DFT results

Task: estimate the r2SCAN+rVV10 result for the reaction O-H* + AlMe2(OiPr) → O-AlMe(OiPr)* + CH4 (first ligand exchange) on α-cristobalite SiO2(101) with 4.9 single silanols per nm² (1.63 nm² cell).
Answer: length of the newly formed Al-O bond in the product 1.73 Å

Task: estimate the r2SCAN molecular dynamics result for the recoil ejection of N from the surface of rearranged form of bare β-Si3N4(0001) (kick along the outward normal to the N atom, which has 2 N-Si bonds to the surface and is outermost, 1.50 nm² cell at 0 K) (remark: not checked against measurements).
Answer: residual outward E_k of escaped N (est., E_recoil = 8.82 eV) 0.10 eV and residual outward E_k of escaped N (est., E_recoil = 10.75 eV) 2.51 eV

Task: estimate the r2SCAN with a full core hole result for an O atom (of a hydroxyl; neighbours Ga at 1.90 Å (which has 4 O), Ga at 1.97 Å (5 O); H at 0.971 Å; 0.97 Å from the defect) at interstitial H (charge +1; as a hydroxyl; nearest metals Ga at 2.4 Å, Ga at 2.4 Å, Zn at 2.4 Å, Ga at 2.7 Å and Zn at 2.8 Å) in amorphous indium gallium zinc oxide with an atomic ratio of In:Ga:Zn = 1:2:1 (broadening = 1 eV, energy calibrated to expt. ZnO peak) (remark: not checked against measurements; a learned potential made the glass).
Answer: oxygen K-shell absorption cross-section σ at the spectrum's only peak 1.70 Mb

Q: What does ωB97M-V//ωB97X-D3(BJ) give for gaseous Cu(allyl) (name: (allyl)copper) (remark: not checked against measurements)?
A: The vertical ionization energy is 7.77 eV, the adiabatic IE is 7.25 eV, the vertical electron affinity (VEA) is 0.51 eV, the adiabatic EA (anion rearranges during geometry optimization) is 0.58 eV and the VDE (rearranged anion) is 0.62 eV.

Q: What does r2SCAN+rVV10 give for the reaction Si2H6(g) → Si2H5* + H* (dissociative adsorption) at the two atoms of one dimer (bare Ge and bare Ge) on otherwise hydrogen-terminated Si(001) 2x1 surface (2.36 nm² surface cell)?
A: The R(Si-Ge) in the transition-state geometry, new bond is 2.85 Å, the R(H-Ge) in the transition-state geometry, new bond is 1.67 Å, the transition-state interatomic distance of the Si–H bond broken in the reaction is 1.75 Å and the lower bound on the TS imaginary frequency is 178 cm⁻¹.

Q: What does B3LYP-D4/C-PCM with no outer waters give for [Zn(OH)₂(H₂O)₃] in water (distorted trigonal bipyramidal, singlet)?
A: The distance from the most positive H to its bonded O atom is 0.972 Å, the ZPE is 251.2 kJ/mol and the number of atoms directly bonded to the zinc atom is 5.

Q: What does r2SCAN + T-matrix and Boltzmann transport give for Y_Al in wurtzite AlN (uncharged defects at 1E20/cm3, 300 K, relaxation-time approx.) (remark: this method missed its lab check)?
A: The phonon frequency at 50% thermal conductivity accumulation is 6.1 THz and the phonon mean free path at 50% cumulative thermal conductivity is 78 nm.

Q: What does a collision-limit estimate on CCSD(T)//PBE0-D3(BJ) give for the gas-phase reaction InMe2(NEtMe) → InMe2 + NEtMe (remark: not checked against measurements)?
A: The log10(k∞,max/s⁻¹) at 200 °C is -10.2, the log10(k∞,max/s⁻¹) at 300 °C is -5.0 and the log10(k∞,max/s⁻¹) at 400 °C is -1.3.

Task: estimate the ωB97M-V with measured sublimation enthalpies result for the reaction Rh(CH2CHCHCH2)Cp(g) + 18 HCOOH(g) → Rh(s) + 27 CO(g) + 29/2 H2(g) + 9 H2O(g) (remark: this method missed its lab check).
Answer: reaction enthalpy at 298 K 15.55 eV

Q: What does r2SCAN + defect scattering theory give for off-center C on Ni's site in NiSi (space group Pnma) (remark: not checked against measurements)?
A: The direction-averaged residual resistivity per atomic percent in the dilute limit is 28.9 μΩ cm per at.%, the a-axis residual resistivity per atomic percent in the dilute limit is 26.5 μΩ cm per at.%, the specific residual resistivity along the b axis (dilute limit) is 25.1 μΩ cm per at.% and the c-axis residual resistivity per atomic percent in the dilute limit is 35.2 μΩ cm per at.%.

Q: What does ωB97M-V//ωB97X-D3(BJ) give for gaseous As(NMe2) (name: (dimethylamido)arsenic) (remark: not checked against measurements; a ground state's spin is unsure)?
A: The vertical ionization energy is 7.05 eV, the adiabatic IE is 6.82 eV, the vertical electron affinity (VEA) is 0.75 eV and the adiabatic EA is 0.85 eV.

Task: estimate the r2SCAN+rVV10 result for an unsupported ultrathin film of rutile-phase SnO₂ (P42/mnm) consisting of 3 cation planes parallel to (100) (without adsorbed species) (remark: not checked against measurements).
Answer: separation of cation layers 1 and 2 (layer 1 outermost, mean of the two faces) 2.398 Å